First-principles data

| compound | symmetry | case | method | remark | result |
|---|---|---|---|---|---|
| the gas-phase reaction SnCl2(OH)2 → SnCl2(OH) + OH | - | - | a collision-limit estimate on ωB97M(2)//PBE0-D3(BJ) | not checked against measurements | upper-limit estimate of log10(k$_∞$ / s⁻¹) at T = 200 °C -22.4; upper-limit estimate of log10(k$_∞$ / s⁻¹) at T = 300 °C -15.3; upper-limit estimate of log10(k$_∞$ / s⁻¹) at T = 400 °C -10.4 |
| gas-phase dissociative ionization e⁻ + AlBr3(NHMe2) → AlBr2(NHMe2)⁺ + Br + 2 e⁻ | - | - | r²SCAN-D4//ωB97X-D3(BJ) | not checked against measurements | 0 K thermochemical threshold energy 10.45 eV |
| bare (110) face of NiAl | - | surface Al atom (bonded to 6 Ni and 2 Al, and to N of the adsorbate; 0.2 Å above the adsorbate-free surface's top heavy atom) beside intact adsorbed NH3, coverage 1.08 per nm² | r²SCAN on r²SCAN+rVV10 geometries | - | ground-state QTAIM charge of Al 1.77 e; Bader charge of Al with the core hole (hole charge included) 0.34 e |
| TaF$_5$ adsorbate on a hydroxylated monoclinic ZrO$_2$($\bar{1}$11) surface with a bridging OH coverage of 4.5 per nm² | - | coverage 0.75 per nm², intact | r²SCAN+rVV10 | a bond of the surface opens | shortest interfacial F-Zr bond, adsorbate F to substrate Zr 2.12 Å; shortest interfacial Ta-O bond, adsorbate Ta to substrate O 2.01 Å; minimum H-bond length, surface O-H···F (H···acceptor distance) 1.91 Å; largest change in Ta–F bond distance upon adsorption 0.311 Å |
| aqueous oxidation of the Si-C bond of Si(OH)3-CH2SiH3 (a cluster model of SiC or SiCO) by H2SO5 | - | 3 further explicit waters, etchant at 1 mol/L, its parts already together, multistep oxidation | ωB97M-V/C-PCM//B3LYP-D4 | this method missed its lab check; probably too high, as this functional overestimates saddles with a long O-O bond | Δ‡G at 25 °C (greatest increase from the reactants or any preceding local minimum) 147.9 kJ/mol; lg(k/s⁻¹) per bond from Eyring theory at 25 °C and c(preassociated etchant) = 1 mol/L -13.1 |
| splitting of Mo(CH$_2$CHCH$_2$)(CO)* into co-products Mo(CH$_2$CHCH$_2$)* and CO* on the (111) face of molybdenum | - | - | harmonic transition-state theory on rev-vdW-DF2 | this method missed its lab check on barriers; the saddle has no imaginary mode on a rigid slab | 200 °C forward rate constant, log10(k/s⁻¹) 12.1; 300 °C forward rate constant, log10(k/s⁻¹) 12.3; 400 °C forward rate constant, log10(k/s⁻¹) 12.3; base-10 logarithm of the per-site reverse rate constant in s⁻¹ at 300 °C and unit coverages 10.7 |
| Ni$_2$Si (dinickel silicide) | Pnma, No. 62 | free-standing (001) nanofilm (thickness 0.7 nm), 12 atomic layers, both faces Ni-terminated and cut 0.64 Å above the next Si layer | PBEsol on rescaled r²SCAN geometries | this method missed its lab check on elements' work functions | work function 4.81 eV |
| Ge–Si bond oxidation by peracetic acid in water (GeH(SiH$_3$)$_2$–SiH$_3$ cluster model of SiGe) | - | 3 further explicit waters, etchant at 1 mol/L, one-step oxidation | r²SCAN-D4/SMD//B3LYP-D4 | this method missed its lab check | Gibbs free energy of association of the separated reactants into the reactant complex at 25 °C 24.8 kJ/mol; Gibbs energy of the transition state relative to the separated reactants (Ge-O forms, Si-O forms, Ge-Si breaks, O-O breaks and H transfer, 25 °C) 72.5 kJ/mol; Gibbs free energy of the product complex relative to the separated reactants at 25 °C -376.5 kJ/mol |
| amorphous indium gallium zinc oxide (In:Ga:Zn = 3:1:2 in atomic ratio) with interstitial hydrogen | - | 168-atom sample no. 3 | r²SCAN + transition-state theory | a learned potential made the glass; the activation energy is too high, to judge by measurements; corrected for the glass's own relaxation | Arrhenius activation energy of the defect diffusivity (q = +1, 100–400 °C) 1.19 eV; lg(D$_0$ / cm² s⁻¹), charge state +1, Arrhenius fit over 100–400 °C -2.7 |
| Sc-substituted polar orthorhombic Hf$_{0.5}$Zr$_{0.5}$O$_2$ with Sc on 6.25% of cation sites and 1.56% of the O sites vacant to compensate it | - | (111) film at -2% biaxial strain, one quasi-random Hf15Zr15Sc2O63 cell, single domain, axis 1 the long one and 3 along the polarization as counted from fluorite | r²SCAN+rVV10 | not checked against measurements | stiffness coefficient C44 89 GPa; stiffness coefficient C55 95 GPa; stiffness coefficient C66 130 GPa |
| chlorinated m-HfO$_2$($\bar{1}$11), Cl areal density 9.2 × 10¹⁴ cm⁻² | - | top Hf atom (originally bonded to 4 O and 3 Cl) carrying 1 OiPr (the surface has 1 Cl fewer), 1.31 nm² cell | r²SCAN+rVV10 | a state may be metastable; includes the strain of a crowded layer | q$_{Bader}$(Hf) 2.54 e; overall QTAIM (Bader) charge of the ligands -0.50 e; outward movement of the Hf atom 2.54 Å; bond length from the Hf atom to its nearest bonded surface atom 2.09 Å; residual coordination number of the Hf atom to the surface 4 |
| Si$_{0.5}$Ge$_{0.5}$(001)-(2×1) at the Si in-plane lattice parameter (ε = −2.0%), otherwise clean | - | reaction BCl2* → BCl* + Cl* (decomposition of an adsorbed fragment; the group's Cl moves to a surface Si atom that is two bonds from its site, and its B atom bonds to a surface Ge atom that is two bonds from its site) at the two atoms of one dimer (Si-BCl2 and Si-Cl), 2.36 nm² cell | HSE06-D3(BJ)//r²SCAN+rVV10 | not checked against measurements; a state with two lone dangling bonds may have a lower, spin-polarized form; one random arrangement of the alloy | Δ$_r$E 0.18 eV |
| OH⁻-induced Si–Si cleavage of SiH$_2$(OH)-SiH$_2$OH in water (cluster model for Si) | - | 3 further explicit waters, etchant at 1 mol/L, associative path | B3LYP-D4/C-PCM | this method missed its lab check | rise in G at 25 °C evaluated between the same two points as the ωB97M-V barrier 68.5 kJ/mol |
| C (carbon) | Fd$\bar{3}$m, No. 227 | CTB on (111), with 10×10²⁰ free electrons per cm³ | LDA on r²SCAN geometries | not checked against measurements | planar fault energy 143 mJ/m² |
| amorphous oxide with a metal composition of In:Ga:Zn = 3:1:1 | - | In atom (neighbours O at 2.07, 2.10, 2.10, 2.14 and 2.43 Å; nearest metal Ga at 3.38 Å; 2.8 Å from the defect) at interstitial H (charge +1; as a hydroxyl; nearest metals In at 2.5 Å, In at 2.8 Å, In at 2.9 Å, In at 3.1 Å and In at 3.1 Å) | r2SCAN | not checked against measurements; a learned potential made the glass; without the cell's charged background, about 0.2 eV higher per unit of positive charge; with the core hole its sign may differ | initial-state In 1s core-level binding energy shift relative to the In average in the defect-free film 0.54 eV; defect-induced initial-state shift in the In 1s binding energy of the same atom 0.48 eV |
| Ru(cymene)(chd) adsorbed on Ru(0001) precovered with 5.7 NH per nm² | - | 1.59 nm² cell, chd: 1,3-cyclohexadiene, cymene: p-cymene | optB88-vdW//rev-vdW-DF2 | the same calculation in rev-vdW-DF2 missed its lab check on clean surfaces | ΔE$_{ads}$ (negative for stable adsorption) -1.39 eV |